Simulation summary

We ran r2SCAN on HfGeO4 in P-4m2 (remark: doubtful: it includes the strain energy of another functional's geometry) and found that its E_form is -2.60 eV atom⁻¹.

We ran PBEsol on tetragonal Hf3ZrO8 in P-4m2 and found that its E_form is -3.60 eV atom⁻¹.